First-principles data

Q: What does r²SCAN+U give for Mo7Cr8SbF48 (space group R-3)?
A: The calculated density is 4.22 g/cc and the formation energy with respect to competing phases is 13 meV atom⁻¹.

Q: What does DFT (r2SCAN) give for GaHfGe (space group Cmcm)?
A: The calculated density is 10.06 g/cc, the formation energy with respect to competing phases is 19 meV atom⁻¹, the crystal binding energy relative to isolated atoms is 4.85 eV per atom and the N(EF) is 0.36 per eV per atom.

Task: estimate the DFT (r2SCAN) result for Bi2GeTe4 (space group R-3m).
Answer: calculated density 7.06 g/cc, formation energy with respect to competing phases 35 meV atom⁻¹ and crystal binding energy relative to isolated atoms 2.69 eV per atom
Experimentally, it has a density of 7.512 g/cm³ (trigonal, calculated from X-ray cell).

Task: estimate the DFT (r2SCAN) result for Zn15CaSi8O40 (space group P1).
Answer: calculated density 3.57 g/cc, formation energy with respect to competing phases 122 meV atom⁻¹ and crystal binding energy relative to isolated atoms 4.66 eV per atom

Q: What does DFT (r2SCAN) give for CoMo2B2 (space group Immm)?
A: The calculated density is 8.93 g/cc, the formation energy with respect to competing phases is -8 meV atom⁻¹, the crystal binding energy relative to isolated atoms is 6.13 eV per atom and the N(EF) is 0.52 per eV per atom.

Task: estimate the r²SCAN+rVV10 result for Al2CaBr8 (space group C2/m).
Answer: calculated density 3.36 g/cc, formation energy with respect to competing phases -6 meV atom⁻¹ and crystal binding energy relative to isolated atoms 3.49 eV per atom

Task: estimate the r²SCAN+rVV10 result for CaPr2Te4 (space group I-42d).
Answer: calculated density 6.30 g/cc and formation energy with respect to competing phases 29 meV atom⁻¹

Task: estimate the r²SCAN+rVV10 result for SnScCuS3 (space group Pnma).
Answer: calculated density 4.65 g/cc, formation energy with respect to competing phases 43 meV atom⁻¹ and crystal binding energy relative to isolated atoms 4.64 eV per atom

Task: estimate the DFT (r2SCAN) result for Al6In17YO36 (space group P1).
Answer: calculated density 6.47 g/cc, formation energy with respect to competing phases 35 meV atom⁻¹ and crystal binding energy relative to isolated atoms 5.07 eV per atom

Q: What does DFT (r2SCAN) give for Ru3Ta2Pu (space group P-3m1)?
A: The calculated density is 14.28 g/cc, the formation energy with respect to competing phases is 158 meV atom⁻¹, the crystal binding energy relative to isolated atoms is 6.58 eV per atom and the N(EF) is 0.89 per eV per atom.

Task: estimate the DFT (r2SCAN) result for AgZr2 (space group I4/mmm).
Answer: calculated density 7.54 g/cc, formation energy with respect to competing phases -16 meV atom⁻¹, crystal binding energy relative to isolated atoms 4.85 eV per atom and N(EF) 0.53 per eV per atom

Q: What does r²SCAN+rVV10 give for MoIn31Te16Se32 (space group Cm)?
A: The calculated density is 5.08 g/cc, the formation energy with respect to competing phases is 42 meV atom⁻¹ and the crystal binding energy relative to isolated atoms is 3.23 eV per atom.